Q: What does HSE06 on r²SCAN geometries give for an O atom (bonded to 1 In and 2 Ga; 2.63 Å from the defect) at an O vacancy (charge +2; the missing O was bonded to 2 Ga and 1 Zn; nearest metals Zn at 1.6 Å, Ga at 2.3 Å, Ga at 2.3 Å, Ga at 2.6 Å and Ga at 3.2 Å) in amorphous InGaZnO4 (remark: such values missed their lab check; a learned potential made the glass)?
A: The ¹⁷O C_Q is 4.97 MHz.